Within PBE+D3(BJ), AsTaCl8 (space group P2) is found to have a mass density of 3.278 g/cc, a mean nearest-neighbor separation of 2.314 Å, an a-axis lattice constant of 6.200 Å, a lattice parameter b of 7.338 Å, a lattice parameter c of 6.347 Å and a β (conventional cell) of 108.8 degrees. HfZrTi₂S₈ (space group Pmm2) was studied in DFT (PBEsol), where its mass density equals 3.879 g/cc, its mean nearest-neighbor separation equals 2.396 Å, its a-axis lattice constant equals 3.502 Å, its lattice parameter b equals 4.907 Å, its lattice parameter c equals 15.49 Å and its mean S-site bond distance (CN = 2) equals 2.424 Å. As measured, MgTiO3 (R3c) has a = 5.077, c = 13.716 Å (LiNbO3-type, quenched from 21 GPa and 1600 °C, measured at ambient pressure, powder X-ray diffraction). As measured, MgTiO3 (R-3) has a density of 4 g/cm³. Within DFT (PBE), LiNbO3-type magnesium metatitanate is found to have a mass density of 3.806 g/cc, a mean nearest-neighbor separation of 1.900 Å, an a-axis lattice constant of 5.113 Å, a lattice parameter c of 13.89 Å and a mean Ti-site bond distance (CN = 6) of 2.015 Å. ScTaSnAs (space group Pmmn) was studied in r2SCAN meta-GGA, where its mass density equals 8.236 g/cc, its mean nearest-neighbor separation equals 2.645 Å, its a-axis lattice constant equals 3.565 Å, its lattice parameter b equals 5.593 Å, its lattice parameter c equals 8.485 Å and its mean Sn-site bond distance (CN = 6) equals 2.968 Å. Within PBE+D3(BJ), HfSSe (space group P3m1) is found to have a mass density of 6.980 g/cc, a mean nearest-neighbor separation of 2.584 Å, an a-axis lattice constant of 3.662 Å, a lattice parameter c of 5.931 Å and a mean Hf-site bond distance (CN = 6) of 2.606 Å. Within DFT (PBEsol), NaInSTe (space group I2₁2₁2₁) is found to have a mass density of 4.045 g/cc, a mean nearest-neighbor separation of 2.631 Å, an a-axis lattice constant of 6.646 Å, a lattice parameter b of 7.012 Å, a lattice parameter c of 10.48 Å and a mean Na-site bond distance (CN = 4) of 2.943 Å. Ti₂VCu₃ (space group P3m1) was studied in DFT-LDA, where its mass density equals 7.348 g/cc, its mean nearest-neighbor separation equals 2.553 Å, its a-axis lattice constant equals 2.572 Å, its lattice parameter c equals 13.31 Å and its mean V-site bond distance (CN = 12) equals 2.638 Å. In experiments on Lu2O3 (Ia-3), the density is 9.4 g/cm³ (powder). Lu₂O₃ (lutetia) (space group R3̄c) was studied in DFT (PBE), where its mass density equals 9.725 g/cc, its mean nearest-neighbor separation equals 2.183 Å, its a-axis lattice constant equals 5.630 Å, its lattice parameter c equals 14.85 Å and its mean Lu-site bond distance (CN = 6) equals 2.240 Å.